Calculated properties

At the r2SCAN level, In4PSb3 (R3m) (under biaxial strain of -1.5% in the (0001) plane) (remark: without LO-TO splitting) shows a top optical phonon of 300 cm⁻¹.
According to r2SCAN, Hf2ZrN (Cmmm) (remark: without LO-TO splitting) has a top optical phonon of 616 cm⁻¹.
At the PBEsol level, La2CuBiS5 (Ima2) (remark: without LO-TO splitting) shows a top optical phonon of 364 cm⁻¹.
At the PET-OMat-S (machine-learned potential) level, Co2Sn3Pb (Fmm2) (remark: without LO-TO splitting) shows a top optical phonon of 198 cm⁻¹.